{"compound": "SiSe2", "space_group": "I-42d", "system": "(110) slab, t_film = 8.0 Å", "method": "AM05", "remark": "doubtful: it includes the strain energy of another functional's geometry", "surface energy γ [J/m^2]": 0.5}
{"compound": "YRu2Si2", "space_group": "I4/mmm", "system": "(100) slab, t_film = 4.1 Å", "method": "PET-MAD-S 1.6 (machine-learned potential)", "surface energy γ [J/m^2]": 2.4}
{"compound": "MgCd3S2Te2", "space_group": "R3m", "system": "(11-20) surface, 8.7 Å film", "method": "PET-OMAD-S (machine-learned potential)", "surface energy γ [J/m^2]": 0.3}
{"compound": "zinc-blende GaSb", "space_group": "F-43m", "system": "(110) surface, 11.0 Å film", "method": "PBE", "surface energy γ [J/m^2]": 0.4}
{"compound": "bcc W", "system": "(111) slab, t_film = 4.6 Å", "method": "RPBE", "remark": "doubtful: it includes the strain energy of another functional's geometry", "surface energy γ [J/m^2]": 3.4, "measured": "W (Im-3m): mean surface energy = 2.9 J/m²"}
{"compound": "Tl3AsSe3", "space_group": "R3m", "system": "(11-20) slab, t_film = 9.7 Å", "method": "MACE-MPA-0 (machine-learned potential)", "surface energy γ [J/m^2]": 0.2}
{"compound": "rock-salt SrO", "space_group": "Fm-3m", "system": "(110) surface, 9.0 Å film", "method": "r2SCAN", "remark": "doubtful: it includes the strain energy of another functional's geometry", "surface energy γ [J/m^2]": 1.4}
{"compound": "O3-type NaCrS2", "space_group": "R-3m", "system": "(11-20) slab, t_film = 7.1 Å", "method": "PBEsol", "surface energy γ [J/m^2]": 0.9}